Computed values

Compound, Space group, Case, Method, Calculated Eg (direct) [eV], observed
Bi2Te3 (bismuth telluride), #43, "(100) in-plane biaxial strain of +2%, no out-of-plane cell relaxation", HSE06, 0.876, unstrained Bi2Te3 (R-3m): smallest direct gap 0.18 eV